Simulation summary

In2VO5 in Pna2_1 was studied in r²SCAN+U, where its average partial charge on indium by Bader partitioning equals 1.97 e, its average partial charge on vanadium by Bader partitioning equals 2.22 e and its average partial charge on oxygen by Bader partitioning equals -1.23 e.
Within DFT-r2SCAN, BaCaPd2Zn2 in P-3m1 is found to have a product of resistivity and electron mean free path along the least favourable axis of 64.6 ×10⁻¹⁶ Ω m².